First-principles data

| formula | space group | functional | cell volume per atom [Å³ per atom] |
|---|---|---|---|
| Rb<sub>2</sub>CdO<sub>2</sub> | Pbcn | DFT (r2SCAN) | 21.2 |
| Sc7PbB12Bi | Pmm2 | r²SCAN+rVV10 | 12.4 |